First-principles data

Crystal  Symmetry  System  Functional  Magnetic ions' share of the states at the poorer edge of that gap [%]
Na₂NiAlO₄  No. 2  double counting: following, kelvin: 600  PBEsol+DMFT at 600 K  46
Na2FePo2  Ibam  double counting: following, kelvin: 600  PBEsol+DMFT at 600 K  0.0
SrPb₂NiO₆  No. 146  double counting: following, kelvin: 600  PBEsol+DMFT at 600 K  1
Li₃Ni₂SbO₆  No. 12  -  PBEsol+DMFT at 600 K  0.0